Computed values

| crystal | space group | theory | ion-clamped dielectric constant from the HSE06 hybrid functional |
|---|---|---|---|
| Al₂GaSc₃ZnO₁₀ | #15 | HSE06, on the structure from r2SCAN | 3.62 |